compound & symmetry & case & method & remark & result \\
\hline
zinc-blende silicon carbide & - & C-on-Si antisite complexed with a B atom occupying a Si lattice site, in its lowest form at each charge & DD-r2SCAN & the pair may not be bound; not checked against measurements & lowest eigenvalue of the elastic dipole tensor in charge state -1, with the Fermi level at the VBM (positive for lattice expansion) -23.0 eV; P2 (principal elastic dipole components ordered P1 ≤ P2 ≤ P3, positive = expansive), q = -1, EF = E_VBM -22.8 eV; maximum eigenvalue of the elastic dipole tensor Pij for q = -1 and EF = E_VBM (positive = expansive) -22.5 eV \\
alpha-aluminium oxide & - & Si atom occupying an Al lattice site complexed with a N atom occupying an O lattice site, in its lowest form at each charge & DD-r2SCAN & not checked against measurements & lowest eigenvalue of the elastic dipole tensor in charge state -2, with the Fermi level at the VBM (positive for lattice expansion) 5.9 eV; P2 (principal elastic dipole components ordered P1 ≤ P2 ≤ P3, positive = expansive), q = -2, EF = E_VBM 28.2 eV; maximum eigenvalue of the elastic dipole tensor Pij for q = -2 and EF = E_VBM (positive = expansive) 30.4 eV \\
wurtzite gallium(III) nitride & P6_3mc & Zn atom occupying a Ga lattice site complexed with an As atom occupying a N lattice site, in its lowest form at each charge & r2SCAN meta-GGA & not checked against measurements & lowest principal value of the force dipole tensor at defect charge q = 0 (positive when it dilates the crystal) 16.0 eV; intermediate principal elastic dipole component, charge 0 (sign convention: positive = expansive) 22.4 eV; highest principal component of the elastic dipole tensor, P_max (charge state 0, positive for expansion of the host) 23.9 eV \\
monoclinic HfO2 & P21/c & W on Hf's site next to Y on Hf's site, in its lowest form at each charge & r2SCAN meta-GGA & the supercell may bias an open shell's anisotropy; not checked against measurements & lowest principal value of the force dipole tensor at defect charge q = 0 (positive when it dilates the crystal) 2.3 eV; intermediate principal elastic dipole component, charge 0 (sign convention: positive = expansive) 3.7 eV; highest principal component of the elastic dipole tensor, P_max (charge state 0, positive for expansion of the host) 3.8 eV \\